Computed values

r²SCAN+rVV10 run on ReSi5N8 (P1), close pair (remark: doubtful: the reference from which the result counts may be unsound) finished: pair interaction energy (negative = attractive) = -1.526 eV
HSEsol run on Hf5MnRh4 (P4/mmm), (110) surface, 9.0 Å film (remark: doubtful: it includes the strain energy of another functional's geometry) finished: surface energy = 1.48 J/m2